Simulation summary

compound	symmetry	theory	theoretical E_gap [eV]
Sc2CrMn2Fe	C2/m	r2SCAN+rVV10	0.00